At the DFT (r2SCAN) level, a freestanding [111]-oriented nanowire, 0.65 nm in diameter, of TaN (tantalum nitride) in Fm-3m, cubic (24 atoms per unit cell, composition Ta<sub>12</sub>N<sub>12</sub>) (remark: not checked against measurements; partly reconstructed from the ideal cut; magnetic here, unlike the bulk, perhaps spuriously) shows an excess energy with respect to bulk at 0 K of 0.835 eV/atom and an excess energy per unit nominal surface area at 0 K of 2.05 J m-2. According to DFT (r2SCAN), a free-standing (001) nanofilm (thickness 1.99 nm) of HfAl<sub>3</sub> in I4/mmm, tetragonal (D022-ordered, 9-monolayer slab, Al termination at both surfaces) (remark: not checked against measurements) has a formation energy per atom relative to the bulk compound at 0 K (chemical potential of excess atoms taken from aluminum metal) of 0.145 eV/atom and a nominal-area surface energy γ (0 K, excess atoms at the chemical potential of bulk Al metal) of 1.36 J m-2. According to RPBE on rescaled r2SCAN geometries, a free-standing 2.97 nm thick (111) film of TaC in Fm-3m (23 atomic layers, both faces Ta-terminated) (remark: not checked against measurements) has a formation energy per atom relative to the bulk compound at 0 K (chemical potential of excess atoms taken from tantalum metal) of 0.082 eV/atom and a nominal-area surface energy γ (0 K, excess atoms at the chemical potential of bulk Ta metal) of 1.73 J m-2. According to PBEsol on rescaled r2SCAN geometries, a freestanding [0001]-oriented nanowire, 0.79 nm in diameter, of Ta<sub>2</sub>N (ditantalum nitride) in P-3m1, trigonal (18 atoms per unit cell, composition Ta<sub>12</sub>N<sub>6</sub>) (remark: not checked against measurements) has an excess energy with respect to bulk at 0 K of 1.378 eV/atom and an excess energy per unit nominal surface area at 0 K of 3.29 J m-2. According to RPBE on rescaled r2SCAN geometries, a freestanding [111]-oriented nanowire, 0.58 nm in diameter, of AlSc in Pm-3m, cubic (8 atoms per unit cell, composition Al<sub>4</sub>Sc<sub>4</sub>) (remark: not checked against measurements; partly reconstructed from the ideal cut) has an excess energy with respect to bulk at 0 K of 1.067 eV/atom and an excess energy per unit nominal surface area at 0 K of 1.26 J m-2. According to PBEsol on rescaled r2SCAN geometries, a freestanding [100]-oriented nanowire, 0.94 nm in diameter, of RhSi (rhodium silicide) in Pnma, orthorhombic (28 atoms per unit cell, composition Rh<sub>14</sub>Si<sub>14</sub>) (remark: not checked against measurements; partly reconstructed from the ideal cut) has an excess energy with respect to bulk at 0 K of 0.744 eV/atom and an excess energy per unit nominal surface area at 0 K of 2.06 J m-2. According to DFT (r2SCAN), a free-standing 0.51 nm thick (10-10) film of Ti in P63/mmc (4 atomic layers, both faces Ti-terminated and cut 0.85 Å above the next layer) (remark: not checked against measurements; magnetic here, unlike the bulk, perhaps spuriously) has an excess energy with respect to bulk at 0 K of 0.908 eV/atom and an excess energy per unit nominal surface area at 0 K of 2.14 J m-2. According to DFT (r2SCAN), a free-standing (111) nanofilm (thickness 1.78 nm) of OsSi (osmium monosilicide) in Pm-3m, cubic (21 atomic layers, symmetric Si termination) (remark: not checked against measurements) has an excess energy with respect to bulk at 0 K with diamond-cubic silicon as the reference for surplus atoms of 0.131 eV/atom and a 0 K surface excess energy per nominal area with a diamond-cubic silicon reservoir for off-stoichiometric atoms of 1.47 J m-2.